Computed values

cubic Y2O3 (space group Ia-3), Al on Y's site next to Si on Y's site, in its lowest form at each charge / HSE06 (remark: not checked against measurements) / formation energy relative to the unstrained crystal at -1.5% hydrostatic volume strain, charge +1, Fermi energy at the valence band edge -364 meV / formation energy relative to the unstrained crystal at +1.5% hydrostatic volume strain, charge +1, Fermi energy at the valence band edge 335 meV / change in defect formation energy at -2% biaxial strain in the (001) plane, most favorable orientation, charge state +1, Fermi level at the VBM -696 meV / change in defect formation energy at +2% biaxial strain in the (001) plane, most favorable orientation, charge state +1, Fermi level at the VBM 366 meV / E_form(ε = -1%) − E_form(ε = 0), uniaxial σ ∥ [110], q = +1, EF = EV, lowest-energy orientation -184 meV / E_form(ε = +1%) − E_form(ε = 0), uniaxial σ ∥ [110], q = +1, EF = EV, lowest-energy orientation 26 meV
carbon (C) (space group Fd-3m), beryllium-hydrogen pair (Be_C–H_i), most favourable atomic arrangement for each defect charge / HSE06 / ΔE^f (q = 0, hydrostatic, ΔV/V0 = -1.5%) 271 meV / ΔE^f (q = 0, hydrostatic, ΔV/V0 = +1.5%) -271 meV / change in defect formation energy at -2% biaxial strain in the (001) plane, most favorable orientation, charge state 0 524 meV / change in defect formation energy at +2% biaxial strain in the (001) plane, most favorable orientation, charge state 0 -725 meV / change in defect formation energy at -1% strain under uniaxial stress along [110] for charge state 0, most favorable orientation 79 meV / change in defect formation energy at +1% strain under uniaxial stress along [110] for charge state 0, most favorable orientation -208 meV
alpha-aluminum(III) oxide (space group R-3c), calcium-zirconium pair (CaAl–ZrAl), most favourable atomic arrangement for each defect charge / HSE06 (remark: the supercell may bias an open shell's anisotropy; not checked against measurements) / formation energy relative to the unstrained crystal at -1.5% hydrostatic volume strain, charge -1, Fermi energy at the valence band edge 614 meV / formation energy relative to the unstrained crystal at +1.5% hydrostatic volume strain, charge -1, Fermi energy at the valence band edge -598 meV / change in defect formation energy at -2% biaxial strain in the (001) plane for charge state -1, with the Fermi level at the VBM 1544 meV / change in defect formation energy at +2% biaxial strain in the (001) plane for charge state -1, with the Fermi level at the VBM -1692 meV / E_form(ε = -1%) − E_form(ε = 0), uniaxial σ ∥ [100], q = -1, EF = EV, lowest-energy orientation 261 meV / E_form(ε = +1%) − E_form(ε = 0), uniaxial σ ∥ [100], q = -1, EF = EV, lowest-energy orientation -305 meV
rutile SnO2 (space group P42/mnm), Au on Sn's site, in its lowest form at each charge / HSE06 (remark: not checked against measurements) / formation energy relative to the unstrained crystal at -1.5% hydrostatic volume strain, charge +1, Fermi energy at the valence band edge -71 meV / formation energy relative to the unstrained crystal at +1.5% hydrostatic volume strain, charge +1, Fermi energy at the valence band edge 65 meV / change in defect formation energy at -2% biaxial strain in the (001) plane for charge state +1, with the Fermi level at the VBM -164 meV / change in defect formation energy at +2% biaxial strain in the (001) plane for charge state +1, with the Fermi level at the VBM 130 meV / strain-induced shift in formation energy for charge state q = +1 with EF at the valence band maximum, uniaxial stress along [100], ε = -1% -19 meV / strain-induced shift in formation energy for charge state q = +1 with EF at the valence band maximum, uniaxial stress along [100], ε = +1% 12 meV
wurtzite gallium mononitride (space group P63mc), arsenic-beryllium pair (AsN–BeGa), most favourable atomic arrangement for each defect charge / HSE06 (remark: not checked against measurements) / formation energy relative to the unstrained crystal at -1.5% hydrostatic volume strain, charge -1, Fermi energy at the valence band edge 182 meV / formation energy relative to the unstrained crystal at +1.5% hydrostatic volume strain, charge -1, Fermi energy at the valence band edge -181 meV / change in defect formation energy at -2% biaxial strain in the (001) plane for charge state -1, with the Fermi level at the VBM 302 meV / change in defect formation energy at +2% biaxial strain in the (001) plane for charge state -1, with the Fermi level at the VBM -452 meV / E_form(ε = -1%) − E_form(ε = 0), uniaxial σ ∥ [100], q = -1, EF = EV, lowest-energy orientation -11 meV / E_form(ε = +1%) − E_form(ε = 0), uniaxial σ ∥ [100], q = -1, EF = EV, lowest-energy orientation -102 meV
4H-carborundum (space group P63mc), chlorine-nitrogen pair (Cl_C–N_i), most favourable atomic arrangement for each defect charge / HSE06 (remark: a charge isn't stable at this strain; not checked against measurements) / formation energy relative to the unstrained crystal at -1.5% hydrostatic volume strain, charge -1, Fermi energy at the valence band edge 376 meV / formation energy relative to the unstrained crystal at +1.5% hydrostatic volume strain, charge -1, Fermi energy at the valence band edge -370 meV / change in defect formation energy at -2% biaxial strain in the (001) plane for charge state -1, with the Fermi level at the VBM 1053 meV / E_form(ε = -1%) − E_form(ε = 0), uniaxial σ ∥ [100], q = -1, EF = EV, lowest-energy orientation -59 meV / E_form(ε = +1%) − E_form(ε = 0), uniaxial σ ∥ [100], q = -1, EF = EV, lowest-energy orientation -372 meV